{"compound": "La₂MgSn₉", "space_group": "P4/mmm", "method": "DFT (r2SCAN)", "La 5d partial density of states at the Fermi level per eV per La atom": 0.50, "La 4f partial density of states at the Fermi level per eV per La atom": 0.19, "Sn 5s partial density of states at the Fermi level per eV per Sn atom": 0.079, "Sn 5p partial density of states at the Fermi level per eV per Sn atom": 0.40}